DFT results

OFR2 run on AlPt₁₂Mo₃ in P4/mmm, No. 123 (remark: doubtful: it includes the strain energy of another functional's geometry) finished: formation energy = -0.29 eV/atom
PBEsol run on BaSiP₂O₈ in C2/m, No. 12 finished: formation energy = -2.73 eV/atom
HSE06 run on Be2SnPbP4 in I-4 (remark: doubtful: it includes the strain energy of another functional's geometry) finished: formation energy = -0.17 eV/atom
r²SCAN+SOC run on InAgAu₄ in Cmmm, No. 65 (remark: doubtful: it includes the strain energy of another functional's geometry) finished: formation energy = -0.10 eV/atom
r2SCAN run on AlAu₂Li in Fm3̄m, No. 225 finished: formation energy = -0.57 eV/atom
r2SCAN run on Sc3Co2Ag3 in P-62m finished: formation energy = -0.16 eV/atom
RPA@PBEsol run on Cr2FeNi3 in P4/mmm (remark: doubtful: it includes the strain energy of another functional's geometry) finished: formation energy = 0.03 eV/atom
PET-MAD-S 1.6 (machine-learned potential) run on Cu₃W₂Ti₂ in P3m1, No. 156 finished: formation energy = 0.06 eV/atom
MACE-MPA-0 (machine-learned potential) run on ZnAl₅Ag₁₂ in P6̄2m, No. 189 finished: formation energy = -0.08 eV/atom
LDA run on Ga₄Y₅ in C2/m, No. 12 (remark: doubtful: it includes the strain energy of another functional's geometry) finished: formation energy = -0.61 eV/atom
RPA@PBEsol run on AlPd₃ in Cmmm, No. 65 (remark: doubtful: it includes the strain energy of another functional's geometry) finished: formation energy = -0.59 eV/atom
HSE06 run on Al₅FeMn₄ in P4/mmm, No. 123 (remark: doubtful: it includes the strain energy of another functional's geometry) finished: formation energy = 0.04 eV/atom
MACE-MPA-0 (machine-learned potential) run on AlGaZnO₄ in I4̄, No. 82 finished: formation energy = -2.25 eV/atom
MS1 run on GaCo₂YCa in Imm2, No. 44 finished: formation energy = -0.14 eV/atom
r2SCAN run on Fe₂Ba₂NaN₃ in C2/c, No. 15 finished: formation energy = -0.58 eV/atom
PET-OMAD-S (machine-learned potential) run on MoReSe4 in P21/m (remark: doubtful: it includes the strain energy of another functional's geometry) finished: formation energy = -0.46 eV/atom
r2SCAN run on ordered Si₀.₂₅Ge₀.₇₅ in P3m1, No. 156 finished: formation energy = 0.02 eV/atom
PET-OMAD-S (machine-learned potential) run on GaAl3BN5 in R3m finished: formation energy = -1.08 eV/atom
r2SCAN run on ZnIn₂SiO₄ in C2/m, No. 12 finished: formation energy = -1.76 eV/atom
PBEsol run on SnGe₁₁Si₂ in R3m, No. 160 finished: formation energy = 0.03 eV/atom
r2SCAN run on Ga₂IrBa in P6₃/mmc, No. 194 finished: formation energy = -0.60 eV/atom
PBEsol run on AgPd₂Sr₂ in C2/c, No. 15 finished: formation energy = -0.50 eV/atom
MS1 run on BiGa₂SbO₈ in Immm, No. 71 finished: formation energy = -1.46 eV/atom
vdW-DF run on SnRb₂ClBr₅ in I4mm, No. 107 finished: formation energy = -1.59 eV/atom
PET-MAD-S 1.6 (machine-learned potential) run on B3Al5As3Bi5 in R3m finished: formation energy = 0.23 eV/atom
r2SCAN run on Nb₂LaKO₆ in I4̄2m, No. 121 finished: formation energy = -3.03 eV/atom
MACE-MPA-0 (machine-learned potential) run on Sc3Pd2Cu in P-3m1 finished: formation energy = -0.69 eV/atom
SevenNet-l3i5 (machine-learned potential) run on Mg₈S₃O₂SeTe₂ in Pmm2, No. 25 (remark: doubtful: it relaxed to a cell whose proportions differ from the given one's by over 8%) finished: formation energy = -1.39 eV/atom
LDA run on Mg2Cd3S4Te in R3m (remark: doubtful: it includes the strain energy of another functional's geometry) finished: formation energy = -0.87 eV/atom
PBEsol run on La3Ni2 in I4/mmm finished: formation energy = -0.14 eV/atom
SevenNet-l3i5+D3(BJ) (machine-learned potential) run on OsBeSi in I4mm, No. 107 finished: formation energy = -0.45 eV/atom
r2SCAN run on In₃PdRh₂Y₃ in P6̄2m, No. 189 finished: formation energy = -0.87 eV/atom